When the reaction [C6H5O3P]H* + Ru(EtCp)2 → [C6H5O3P]Ru(EtCp)* + EtCpH (Ru(EtCp)2 = bis(ethylcyclopentadienyl)ruthenium) at a full inhibitor layer of phenylphosphonic acid (bound by PhPO3H2 → PC6H6O3* + ½ H2; 4.5 per nm²), less one molecule per cell, on bare TiN(100) (1.78 nm² cell, gas at 10 Pa) is calculated with transition-state theory on optB88-vdW//r²SCAN+rVV10 (remark: not checked against measurements; a higher saddle may lie on the way; no saddle was found; the products lie above the transition state; with estimated vibrations), the common logarithm of the net per-site reaction rate in s⁻¹ at 150 °C, competition from other reactions ignored is -23.6, the common logarithm of the net per-site reaction rate in s⁻¹ at 250 °C, competition from other reactions ignored is -18.3 and the common logarithm of the net per-site reaction rate in s⁻¹ at 350 °C, competition from other reactions ignored is -14.7. When H2 adsorbed on amorphous WO3 with 4.1 OH per nm² (a model of tungsten's native oxide), carrying the product of Ru(PhEt)(Et-chd) → Ru(PhEt)* + Et-chd (1.46 nm² cell) is calculated with r²SCAN+rVV10 (remark: not checked against measurements; one patch of a glass that a learned potential made; the precursor's own reaction is doubtful), the adsorption energy of the intact molecule, negative when bound is -0.10 eV.